With MACE-MPA-0 (machine-learned potential), we obtain for chalcopyrite zinc germanium arsenide (under uniaxial strain of +2.4% in the [100] direction) an energy relative to the unstrained cell of 2.112 meV/atom and a uniaxial stress, positive in tension of 1.219 GPa. Calculations on Cu2MgO3 [Pmmn] (uniaxially strained by +1% along [100], zero transverse strain) with DFT-r2SCAN yield an energy relative to the unstrained cell of 0.860 meV/atom and a uniaxial stress, positive in tension of 3.360 GPa.